densified amorphous SiO2, one triplet O2 molecule, at one cell's bottleneck, in a ring of 7 Si and 7 O atoms, centred 1.87 Å from the nearest atom of the undisturbed glass, closest contact O to O 2.36 Å / r²SCAN+rVV10 (remark: the glass is a bond-switching model; the search can miss sites where the gas takes an electron or reacts) / hop distance over the barrier 5.4 Å / maximum host-atom displacement between the endpoints of the migration step 0.3 Å / E_TS − E(shallower site) for that single hop at coarser settings 1.14 eV / single-jump E_a from the more stable side (coarser settings) 1.70 eV